tetragonal Rb3CdH5 (I4/mcm, #140) | r²SCAN shifted to the HSE06 gap | real part of the refractive index at 589 nm with the electric field perpendicular to c: 1.74 | real part of the refractive index for E ∥ c at 589 nm: 1.76